{"formula": "scandium aluminum nitride ScAl7N8", "sg": "Cm", "case": "substitutional P on the Sc site (P_Sc), an ordered alloy, with the pure elements as reservoirs", "xc": "hybrid DFT (HSE06)", "remark": "a hybrid suits this metal reservoir poorly; not checked against measurements", "E_form (EF at midgap) [eV]": 2.32, "preferred defect charge q with the electron chemical potential at mid-gap [e]": 2, "ΔEf(q = +2) with the Fermi energy at the VBM [eV]": -3.06, "ΔEf(q = 0) with the Fermi energy at the VBM [eV]": 5.45}